## triclinic Cu$_3$TiCl$_2$F$_6$ in P-1
r2SCAN+U results
avg. Bader vol. (Cu): 15.1 Å3
avg. Bader vol. (Ti): 6.5 Å3
avg. Bader vol. (Cl): 30.7 Å3
avg. Bader vol. (F): 14.9 Å3

## monoclinic C$_{16}$H$_{14}$CuO$_6$ in P2$_1$/c
r2SCAN+rVV10 results
avg. Bader vol. (Cu): 9.3 Å3
avg. Bader vol. (H): 5.8 Å3
avg. Bader vol. (C): 10.0 Å3
avg. Bader vol. (O): 14.1 Å3

## monoclinic V$_2$Se (vanadium selenide) in C2/m
r²SCAN results
avg. Bader vol. (V): 12.6 Å3
avg. Bader vol. (Se): 22.6 Å3

## hexagonal intermetallic MgPdAu$_6$ in P-6m2
r²SCAN results
avg. Bader vol. (Mg): 5.6 Å3
avg. Bader vol. (Pd): 15.4 Å3
avg. Bader vol. (Au): 19.3 Å3

## trigonal KBiCdBr$_6$ (potassium bismuth cadmium bromide) in P-31c
r2SCAN+rVV10 results
avg. Bader vol. (K): 22.1 Å3
avg. Bader vol. (Bi): 22.1 Å3
avg. Bader vol. (Cd): 17.0 Å3
avg. Bader vol. (Br): 41.1 Å3

## cubic intermetallic NiPdZn$_2$ in Fm-3m
r²SCAN results
avg. Bader vol. (Ni): 12.5 Å3
avg. Bader vol. (Pd): 16.5 Å3
avg. Bader vol. (Zn): 11.2 Å3

## tetragonal Ba$_2$PdZn$_4$Ge$_3$ (barium palladium zinc germanide) in P-4m2
r²SCAN results
avg. Bader vol. (Ba): 25.3 Å3
avg. Bader vol. (Pd): 22.4 Å3
avg. Bader vol. (Zn): 16.5 Å3
avg. Bader vol. (Ge): 24.6 Å3

## NaCrF4 in P21/c
r2SCAN+U results
avg. Bader vol. (Na): 8.4 Å3
avg. Bader vol. (Cr): 7.5 Å3
avg. Bader vol. (F): 14.6 Å3

## orthorhombic intermetallic Mg$_2$Au in Pnma
r²SCAN results
avg. Bader vol. (Mg): 6.8 Å3
avg. Bader vol. (Au): 43.4 Å3

## orthorhombic intermetallic V$_4$WRu in Cmmm
r²SCAN results
avg. Bader vol. (V): 11.1 Å3
avg. Bader vol. (W): 18.5 Å3
avg. Bader vol. (Ru): 18.7 Å3

## monoclinic Rb$_2$TbGaSi$_4$O$_{12}$ in C2/c
r²SCAN results
avg. Bader vol. (Rb): 26.7 Å3
avg. Bader vol. (Tb): 14.1 Å3
avg. Bader vol. (Ga): 8.6 Å3
avg. Bader vol. (Si): 2.8 Å3
avg. Bader vol. (O): 17.4 Å3

## YIn2GaI6 in R3
r2SCAN+rVV10 results
avg. Bader vol. (Y): 16.0 Å3
avg. Bader vol. (In): 34.5 Å3
avg. Bader vol. (Ga): 23.9 Å3
avg. Bader vol. (I): 51.3 Å3

## orthorhombic intermetallic ScWMo in Imma
r²SCAN results
avg. Bader vol. (Sc): 11.2 Å3
avg. Bader vol. (W): 22.8 Å3
avg. Bader vol. (Mo): 20.7 Å3

## tetragonal intermetallic BaYIn$_2$ in P4/mmm
r²SCAN results
avg. Bader vol. (Ba): 30.4 Å3
avg. Bader vol. (Y): 19.1 Å3
avg. Bader vol. (In): 39.3 Å3

## CaCu2In3 in P6/mmm
r²SCAN results
avg. Bader vol. (Ca): 16.0 Å3
avg. Bader vol. (Cu): 17.9 Å3
avg. Bader vol. (In): 25.0 Å3

## tetragonal intermetallic MnCoGa$_2$ in P4/mmm
r²SCAN results
avg. Bader vol. (Mn): 12.6 Å3
avg. Bader vol. (Co): 12.0 Å3
avg. Bader vol. (Ga): 13.3 Å3

## triclinic C$_{14}$H$_{20}$AuNS in P-1
r2SCAN+rVV10 results
avg. Bader vol. (N): 17.0 Å3
avg. Bader vol. (H): 6.6 Å3
avg. Bader vol. (Au): 29.5 Å3
avg. Bader vol. (C): 9.6 Å3
avg. Bader vol. (S): 26.0 Å3

## monoclinic Yb$_2$Co$_3$O$_8$ (ytterbium cobalt oxide) in C2
r2SCAN+U results
avg. Bader vol. (Yb): 12.7 Å3
avg. Bader vol. (Co): 7.1 Å3
avg. Bader vol. (O): 11.7 Å3

## ScCrRh4In2 in P4/mmm
r²SCAN results
avg. Bader vol. (Sc): 9.8 Å3
avg. Bader vol. (Cr): 10.9 Å3
avg. Bader vol. (Rh): 18.8 Å3
avg. Bader vol. (In): 15.2 Å3

## CaRh2As2 in I4/mmm
r²SCAN results
avg. Bader vol. (Ca): 13.5 Å3
avg. Bader vol. (Rh): 18.6 Å3
avg. Bader vol. (As): 19.7 Å3

## LaRu2P in Cmcm
r²SCAN results
avg. Bader vol. (La): 20.1 Å3
avg. Bader vol. (Ru): 18.7 Å3
avg. Bader vol. (P): 15.6 Å3

## monoclinic intermetallic Mg$_7$Zn$_5$ in C2/m
r²SCAN results
avg. Bader vol. (Mg): 7.8 Å3
avg. Bader vol. (Zn): 33.2 Å3

## protoenstatite (MgSiO$_3$)
r²SCAN results
avg. Bader vol. (Mg): 4.8 Å3
avg. Bader vol. (Si): 2.8 Å3
avg. Bader vol. (O): 15.4 Å3

## tetragonal Cu$_2$AsTe$_4$ in P-42m
r2SCAN+rVV10 results
avg. Bader vol. (Cu): 16.3 Å3
avg. Bader vol. (As): 23.4 Å3
avg. Bader vol. (Te): 34.3 Å3

## monoclinic ZrTe$_3$ (zirconium telluride) in P2$_1$/m
r2SCAN+rVV10 results
avg. Bader vol. (Zr): 14.9 Å3
avg. Bader vol. (Te): 34.4 Å3

## Y3MgCu4 in R-3m
r²SCAN results
avg. Bader vol. (Y): 16.2 Å3
avg. Bader vol. (Mg): 7.1 Å3
avg. Bader vol. (Cu): 25.1 Å3

## orthorhombic GeSe$_2$ in Fdd2
r2SCAN+rVV10 results
avg. Bader vol. (Ge): 15.3 Å3
avg. Bader vol. (Se): 35.3 Å3

## tetragonal RbYS$_4$ (rubidium yttrium sulfide) in P4/nbm
r²SCAN results
avg. Bader vol. (Rb): 28.3 Å3
avg. Bader vol. (Y): 14.3 Å3
avg. Bader vol. (S): 25.8 Å3

## triclinic NbOF$_3$ in P-1
r2SCAN+rVV10 results
avg. Bader vol. (Nb): 9.1 Å3
avg. Bader vol. (O): 16.3 Å3
avg. Bader vol. (F): 15.4 Å3

## KBrF in I4/mmm
r2SCAN+rVV10 results
avg. Bader vol. (K): 19.4 Å3
avg. Bader vol. (Br): 32.7 Å3
avg. Bader vol. (F): 16.6 Å3

## tetragonal tungsten bronze Ba$_3$TiNb$_4$O$_{15}$
r²SCAN results
avg. Bader vol. (Ba): 22.5 Å3
avg. Bader vol. (Ti): 7.0 Å3
avg. Bader vol. (Nb): 9.1 Å3
avg. Bader vol. (O): 13.8 Å3

## Ca2Pd3GeSi4 in P-4m2
r²SCAN results
avg. Bader vol. (Ca): 13.2 Å3
avg. Bader vol. (Pd): 21.6 Å3
avg. Bader vol. (Ge): 19.2 Å3
avg. Bader vol. (Si): 16.5 Å3